DFT results

- vacuum-separated ZrO2 (100) slab containing 6 cation planes and constructed from the non-centrosymmetric orthorhombic structure (space group Pca2_1), 1 Mg_Zr (2nd cation layer) + 1 V_O per 1×2 cell, cell area 51 Å², clean slab, polar axis ∥ [001]: one-shot HSE06 on r2SCAN+rVV10 orbitals and geometries (remark: not checked against measurements) solution energy (taking up rock-salt MgO and giving off monoclinic ZrO2) 0.663 eV per Mg
- a free-standing (110) film of 6 cation layers cut from rutile (P42/mnm) TiO2, 2×1 cell, bare, doped with 1 Mg for Ti and 1 O vacancy per 38 Å² cell, dopants in the second cation layer: r2SCAN+rVV10 (remark: not checked against measurements) solution energy (taking up rock-salt MgO and giving off rutile TiO2) 1.717 eV per Mg, change on doping in the vacuum-level step (face near the dopants minus far face) -0.76 eV
- a free-standing (0001) film of 7 cation layers cut from wurtzite (P63mc) ZnO, 2×2 cell, with 2 × (OH⁻ added on the positive face and H⁺ added on the negative face), doped with 1 Mg for Zn per 36 Å² cell, dopants in the outermost cation layer at the polarization's positive face: one-shot HSE06 on r2SCAN+rVV10 orbitals and geometries (remark: not checked against measurements) solution energy (taking up rock-salt MgO and giving off wurtzite ZnO) -0.077 eV per Mg